PBE gives H in Cu–1000 ppm Ti at 170 °C and +1.5 GPa (remark: positive pressure is hydrostatic tension) a migration energy Em of 0.341 eV and a trap binding energy (EB) of 0.178 eV.